With rev-vdW-DF2, we obtain for free-standing 2H-WS2 ML with Sn at one W site and an H atom adsorbed beside it (remark: the same atoms are lower as another defect; not checked against measurements) a binding energy Eb (positive means attraction) for neutral pair from neutral constituents of 1.69 eV.

With r2SCAN+rVV10, we obtain for free-standing 2H-WSe2 ML with Co at one W site and an H atom adsorbed beside it (remark: not checked against measurements) a binding energy Eb (positive means attraction) for neutral pair from neutral constituents of 2.08 eV.